Computed values

We ran HSE06 on In₃CuP₂Te₂ (space group P4̄m2) and found that its calculated energy gap is 0.79 eV. We ran HSE06 on Ga₄Te₃ (space group Pnnm) and found that its calculated energy gap is 0.60 eV.